Crystal & Space group & Functional & Average volume per atom [Å³/atom] \\
\hline
O40S7SeSn8 & C2 & r2SCANh & 13.2 \\
GaAl7O12 (gallium aluminum oxide) & R-3 & HSE06 & 8.6 \\